Simulation summary

tetragonal Li2MgZrO4 (100) surface in I-4m2, 10.5-Å-thick slab; hybrid DFT (HSE06); EA 1.46 eV
trigonal CdZnTe2 (11-20) surface in P3m1, 4.5-Å-thick slab; GLLB-SC; theoretical band-gap energy 3.98 eV